Computed values

rhombohedral As2In3 (space group R-3m)
functional: GFN1-xTB (tight binding)
volume: 20.9 Å³/atom

tetragonal Cd2Se5Zn3 (space group I-4m2)
functional: DFT (PBEsol)
volume: 24.5 Å³/atom